First-principles data

Crystal & System & Theory & Remark & Mixing enthalpy ΔH_mix with respect to HfVS2Te2 and HfVS2Se2 in the same 2D structure [meV/atom] \\
\hline
Hf2V2S4TeSe3 & 2D sheet & rVV10 & doubtful: it includes the strain energy of another functional's geometry & -4.086 \\
Hf2V2S4Te3Se & sheet & SevenNet-l3i5 (machine-learned potential) & - & -5.463 \\